With r²SCAN+rVV10, we obtain for Sr2AlSiP (space group P21/m) an n-type DOS effective mass of 1.7 m_0, an effective density of states for electrons at T = 300 K of 5.4e+19 per cm³, a spacing of the two lowest CBs of 0.00 eV, a hole mass of 0.32 m_0, a valence band DOS mass of 0.57 m_0 and an effective valence band density of states (300 K) of 1.1e+19 per cm³. Calculations on C$_{13}$H$_{6}$F$_{5}$N (space group P$\bar{1}$, No. 2) with r²SCAN+rVV10 yield an n-type DOS effective mass of 1.9 m_0, an effective density of states for electrons at T = 300 K of 6.4e+19 per cm³, a spacing of the two lowest CBs of 0.31 eV, a hole mass of 3.5 m_0, a valence band DOS mass of 6.4 m_0 and an effective valence band density of states (300 K) of 4.1e+20 per cm³. With r²SCAN+rVV10, we obtain for Bi$_{2}$CdCaK$_{2}$ (space group Ibam, No. 72) an n-type DOS effective mass of 0.13 m_0, an effective density of states for electrons at T = 300 K of 1.2e+18 per cm³, a spacing of the two lowest CBs of 0.44 eV, a hole mass of 1.2 m_0, a valence band DOS mass of 2.4 m_0 and an effective valence band density of states (300 K) of 9.3e+19 per cm³. Calculations on Cr$_{5}$GaSe$_{8}$ (space group C2/m, No. 12) with DFT-r2SCAN yield an n-type DOS effective mass of 2.0 m_0, an effective density of states for electrons at T = 300 K of 6.8e+19 per cm³, a ΔE to next CB (same spin) of 0.01 eV, an energy offset to the CBM of the other spin channel of 0.52 eV, a hole mass of 1.1 m_0 and a valence band DOS mass of 1.6 m_0. With DFT-r2SCAN, we obtain for maleevite (BaSi$_{2}$B$_{2}$O$_{8}$) an n-type DOS effective mass of 0.53 m_0, an effective density of states for electrons at T = 300 K of 9.7e+18 per cm³, a spacing of the two lowest CBs of 0.91 eV, a hole mass of 11 m_0, a valence band DOS mass of 13 m_0 and an effective valence band density of states (300 K) of 1.2e+21 per cm³. With r²SCAN+rVV10, we obtain for BiAcCs$_{2}$S$_{4}$ (space group P2/m, No. 10) an n-type DOS effective mass of 0.62 m_0, an effective density of states for electrons at T = 300 K of 1.2e+19 per cm³, a spacing of the two lowest CBs of 0.89 eV, a hole mass of 0.89 m_0, a valence band DOS mass of 1.1 m_0 and an effective valence band density of states (300 K) of 3e+19 per cm³. Calculations on C$_{13}$H$_{8}$N$_{4}$S$_{4}$ (space group C2/c, No. 15) with r²SCAN+rVV10 yield an n-type DOS effective mass of 2.5 m_0, an effective density of states for electrons at T = 300 K of 1e+20 per cm³, a spacing of the two lowest CBs of 0.00 eV, a hole mass of 7.1 m_0, a valence band DOS mass of 7.3 m_0 and an effective valence band density of states (300 K) of 4.9e+20 per cm³. With DFT-r2SCAN, we obtain for CuNa$_{2}$RbO$_{2}$ (space group I4mm, No. 107) an n-type DOS effective mass of 0.70 m_0, an effective density of states for electrons at T = 300 K of 1.5e+19 per cm³, a spacing of the two lowest CBs of 2.17 eV, a hole mass of 3.8 m_0, a valence band DOS mass of 12 m_0 and an effective valence band density of states (300 K) of 1.1e+21 per cm³. Calculations on DyNd$_{2}$Cs$_{3}$O$_{6}$ (space group C2/m, No. 12) with DFT-r2SCAN yield an n-type DOS effective mass of 1.1 m_0, an effective density of states for electrons at T = 300 K of 3.1e+19 per cm³, a spacing of the two lowest CBs of 0.98 eV, a hole mass of 2.9 m_0, a valence band DOS mass of 7.8 m_0 and an effective valence band density of states (300 K) of 5.4e+20 per cm³. Calculations on LiK$_{2}$P (space group Cmcm, No. 63) with r²SCAN+rVV10 yield an n-type DOS effective mass of 0.24 m_0, an effective density of states for electrons at T = 300 K of 2.9e+18 per cm³, a spacing of the two lowest CBs of 0.56 eV, a hole mass of 3.7 m_0, a valence band DOS mass of 4.8 m_0 and an effective valence band density of states (300 K) of 2.6e+20 per cm³. With r²SCAN+U, we obtain for MnSrLi$_{2}$Cl$_{6}$ (space group R3, No. 146) an n-type DOS effective mass of 17 m_0, an effective density of states for electrons at T = 300 K of 1.7e+21 per cm³, a ΔE to next CB (same spin) of 0.00 eV, an energy offset to the CBM of the other spin channel of 0.23 eV, a hole mass of 11 m_0 and a valence band DOS mass of 9.5 m_0. Calculations on TaU$_{3}$Na$_{3}$N$_{8}$ (space group R$\bar{3}$m, No. 166) with DFT-r2SCAN yield an n-type DOS effective mass of 15 m_0, an effective density of states for electrons at T = 300 K of 1.5e+21 per cm³, a ΔE to next CB (same spin) of 0.00 eV, a hole mass of 37 m_0, a valence band DOS mass of 27 m_0 and an effective valence band density of states (300 K) of 3.5e+21 per cm³. With DFT-r2SCAN, we obtain for In$_{2}$KRbO$_{2}$ (space group Cm, No. 8) an n-type DOS effective mass of 0.74 m_0, an effective density of states for electrons at T = 300 K of 1.6e+19 per cm³, a spacing of the two lowest CBs of 1.37 eV, a hole mass of 1.0 m_0, a valence band DOS mass of 2.0 m_0 and an effective valence band density of states (300 K) of 6.9e+19 per cm³. With DFT-r2SCAN, we obtain for PbPdB$_{2}$O$_{6}$ (space group R$\bar{3}$, No. 148) an n-type DOS effective mass of 6.0 m_0, an effective density of states for electrons at T = 300 K of 3.7e+20 per cm³, a spacing of the two lowest CBs of 0.18 eV, a hole mass of 2.2 m_0, a valence band DOS mass of 5.7 m_0 and an effective valence band density of states (300 K) of 3.4e+20 per cm³. With r²SCAN+rVV10, we obtain for K2MnS2 (space group Ibam) an n-type DOS effective mass of 0.53 m_0, an effective density of states for electrons at T = 300 K of 9.6e+18 per cm³, a ΔE to next CB (same spin) of 0.24 eV, a hole mass of 6.1 m_0, a valence band DOS mass of 8.0 m_0 and an effective valence band density of states (300 K) of 5.6e+20 per cm³. Calculations on KLa5V2O13 (space group C2/m) with DFT-r2SCAN yield an n-type DOS effective mass of 7.0 m_0, an effective density of states for electrons at T = 300 K of 4.7e+20 per cm³, a spacing of the two lowest CBs of 0.00 eV, a hole mass of 3.6 m_0, a valence band DOS mass of 5.1 m_0 and an effective valence band density of states (300 K) of 2.9e+20 per cm³. Calculations on RhK$_{3}$Cl$_{6}$ (space group P2$_{1}$/c, No. 14) with r²SCAN+rVV10 yield an n-type DOS effective mass of 3.7 m_0, an effective density of states for electrons at T = 300 K of 1.8e+20 per cm³, a spacing of the two lowest CBs of 0.00 eV, a hole mass of 24 m_0, a valence band DOS mass of 20 m_0 and an effective valence band density of states (300 K) of 2.2e+21 per cm³. With DFT-r2SCAN, we obtain for Zn$_{2}$TlRb$_{3}$F$_{8}$ (space group P$\bar{3}$m1, No. 164) an n-type DOS effective mass of 0.72 m_0, an effective density of states for electrons at T = 300 K of 1.5e+19 per cm³, a spacing of the two lowest CBs of 0.98 eV, a hole mass of 4.8 m_0, a valence band DOS mass of 8.6 m_0 and an effective valence band density of states (300 K) of 6.3e+20 per cm³. With r²SCAN+rVV10, we obtain for C$_{10}$H$_{8}$FNO$_{4}$ (space group P$\bar{1}$, No. 2) an n-type DOS effective mass of 8.0 m_0, an effective density of states for electrons at T = 300 K of 5.7e+20 per cm³, a spacing of the two lowest CBs of 0.02 eV, a hole mass of 5.1 m_0, a valence band DOS mass of 5.8 m_0 and an effective valence band density of states (300 K) of 3.5e+20 per cm³. Calculations on Bi$_{2}$Ba$_{6}$SbP (space group P2$_{1}$/c, No. 14) with r²SCAN+rVV10 yield an n-type DOS effective mass of 0.22 m_0, an effective density of states for electrons at T = 300 K of 2.6e+18 per cm³, a spacing of the two lowest CBs of 0.57 eV, a hole mass of 2.9 m_0, a valence band DOS mass of 6.6 m_0 and an effective valence band density of states (300 K) of 4.3e+20 per cm³. With DFT-r2SCAN, we obtain for Fr3Mg2H7 (space group I4/mmm) an n-type DOS effective mass of 1.2 m_0, an effective density of states for electrons at T = 300 K of 3.3e+19 per cm³, a spacing of the two lowest CBs of 1.00 eV, a hole mass of 1.2 m_0, a valence band DOS mass of 3.5 m_0 and an effective valence band density of states (300 K) of 1.6e+20 per cm³. Calculations on α-tungsten hexachloride with r²SCAN+rVV10 yield an n-type DOS effective mass of 2.8 m_0, an effective density of states for electrons at T = 300 K of 1.2e+20 per cm³, a spacing of the two lowest CBs of 0.16 eV, a hole mass of 3.8 m_0, a valence band DOS mass of 16 m_0 and an effective valence band density of states (300 K) of 1.6e+21 per cm³. Calculations on RhTe6Cl3 (space group R-3c) with r²SCAN+rVV10 yield an n-type DOS effective mass of 2.9 m_0, an effective density of states for electrons at T = 300 K of 1.2e+20 per cm³, a spacing of the two lowest CBs of 0.00 eV, a hole mass of 0.64 m_0, a valence band DOS mass of 1.1 m_0 and an effective valence band density of states (300 K) of 2.9e+19 per cm³. With r²SCAN+rVV10, we obtain for ReHgNaO$_{4}$ (space group Cmcm, No. 63) an n-type DOS effective mass of 3.4 m_0, an effective density of states for electrons at T = 300 K of 1.6e+20 per cm³, a spacing of the two lowest CBs of 0.02 eV, a hole mass of 2.9 m_0, a valence band DOS mass of 5.4 m_0 and an effective valence band density of states (300 K) of 3.1e+20 per cm³. With r²SCAN+rVV10, we obtain for CH$_{3}$O$_{3}$ (space group P2$_{1}$/c, No. 14) an n-type DOS effective mass of 5.5 m_0, an effective density of states for electrons at T = 300 K of 3.2e+20 per cm³, a spacing of the two lowest CBs of 0.00 eV, a hole mass of 3.9 m_0, a valence band DOS mass of 8.5 m_0 and an effective valence band density of states (300 K) of 6.2e+20 per cm³. With r²SCAN+rVV10, we obtain for C4H12Cu2F4N2O4 (space group C2/c) an n-type DOS effective mass of 18 m_0, an effective density of states for electrons at T = 300 K of 1.9e+21 per cm³, a ΔE to next CB (same spin) of 0.00 eV, a hole mass of 8.9 m_0, a valence band DOS mass of 11 m_0 and an effective valence band density of states (300 K) of 9.1e+20 per cm³. Calculations on RhAlSe$_{3}$ (space group Pnma, No. 62) with DFT-r2SCAN yield an n-type DOS effective mass of 1.8 m_0, an effective density of states for electrons at T = 300 K of 6e+19 per cm³, a spacing of the two lowest CBs of 0.00 eV, a hole mass of 1.6 m_0, a valence band DOS mass of 2.3 m_0 and an effective valence band density of states (300 K) of 8.5e+19 per cm³. With DFT-r2SCAN, we obtain for MnMg$_{5}$Se$_{6}$ (space group C2/m, No. 12) an n-type DOS effective mass of 0.62 m_0, an effective density of states for electrons at T = 300 K of 1.2e+19 per cm³, a ΔE to next CB (same spin) of 0.37 eV, a hole mass of 1.5 m_0, a valence band DOS mass of 2.7 m_0 and an effective valence band density of states (300 K) of 1.1e+20 per cm³. Calculations on ZnMg$_{3}$O$_{4}$ (space group P$\bar{4}$3m, No. 215) with DFT-r2SCAN yield an n-type DOS effective mass of 0.33 m_0, an effective density of states for electrons at T = 300 K of 4.8e+18 per cm³, a spacing of the two lowest CBs of 3.15 eV, a hole mass of 3.2 m_0, a valence band DOS mass of 14 m_0 and an effective valence band density of states (300 K) of 1.4e+21 per cm³. Calculations on K2CeBr4Cl2 (space group C2/m) with r²SCAN+rVV10 yield an n-type DOS effective mass of 40 m_0, an effective density of states for electrons at T = 300 K of 6.4e+21 per cm³, a spacing of the two lowest CBs of 0.18 eV, a hole mass of 1.7 m_0, a valence band DOS mass of 3.5 m_0 and an effective valence band density of states (300 K) of 1.6e+20 per cm³. Calculations on Sr4Ti3Nb2O15 (space group R-3m) with DFT-r2SCAN yield an n-type DOS effective mass of 1.7 m_0, an effective density of states for electrons at T = 300 K of 5.5e+19 per cm³, a spacing of the two lowest CBs of 0.00 eV, a hole mass of 2.3 m_0, a valence band DOS mass of 4.4 m_0 and an effective valence band density of states (300 K) of 2.3e+20 per cm³. Calculations on UAcPO$_{2}$ (space group Cmcm, No. 63) with DFT-r2SCAN yield an n-type DOS effective mass of 2.1 m_0, an effective density of states for electrons at T = 300 K of 7.7e+19 per cm³, a ΔE to next CB (same spin) of 0.00 eV, a hole mass of 0.34 m_0, a valence band DOS mass of 1.2 m_0 and an effective valence band density of states (300 K) of 3.5e+19 per cm³.